Calculated properties

ωB97X-D3(BJ) run on the transition state of the gas-phase protolysis WBr5 + H2O2 → W(OOH)Br4 + HBr, doublet path finished: H-Br distance (forming bond) = 1.55 Å, H-Br Mayer bond order (forming bond) = 0.71